DFT results

SiHN(C(CH3)(NCH3))(CH3) adsorbed on Si-terminated MnP-type RhSi(011) (axes b < a < c); rev-vdW-DF2 (remark: this method missed its lab check); E_f (vs. CH₄(g), NH₃(g), SiH₄(g), H₂(g)): 1.62 eV